Formula  Symmetry  System  Theory  Result
GdPdTl  P-62m  -  r²SCAN  average DOS within approximately ±0.2 eV of the Fermi level 0.585 states/eV per atom; near-E_F spin polarization -11.97 %; largest local magnetic moment (spin contribution) 7.203 Bohr magnetons
Pd3Ca2(110) surface  Cmce  7.0 Å film  HSE  calculated energy band gap 0.00 eV